{"compound": "MgY2Rh3", "space_group": "P-3m1", "system": "Ir on the Rh site (next to 4 Mg and 4 Y), 1 in 18", "method": "DFT (r2SCAN)", "lattice constant a [Å]": 4.692, "lattice constant c [Å]": 11.50, "mean distance from the doped site to its 8 nearest neighbours [Å]": 2.837, "change in volume per atom [%]": 0.025}
{"compound": "Pt2Ni3CuAl6", "space_group": "Cm", "system": "Au on the Pt site (next to 8 Al, 1 Cu, 4 Ni and 1 Pt), 1 in 6", "method": "DFT (r2SCAN)", "lattice constant a [Å]": 12.55, "lattice constant b [Å]": 4.174, "lattice constant c [Å]": 7.269, "mean distance from the doped site to its 14 nearest neighbours [Å]": 2.774, "change in volume per atom [%]": 0.649}
{"compound": "Mn2Co3Ga", "space_group": "P-3m1", "system": "Ge substituting for Ga, 1 in 6", "method": "DFT (PBEsol)", "lattice constant a [Å]": 3.978, "lattice constant c [Å]": 9.767, "mean distance from the doped site to its 8 nearest neighbours [Å]": 2.425, "change in volume per atom [%]": 0.160}
{"compound": "Ti4AuGa3", "space_group": "P4/mmm", "system": "Sn on the Ga site (site 2 of 2), 1 in 12", "method": "DFT (r2SCAN)", "lattice constant a [Å]": 2.829, "lattice constant c [Å]": 15.94, "mean distance from the doped site to its 12 nearest neighbours [Å]": 2.859, "change in volume per atom [%]": 1.522}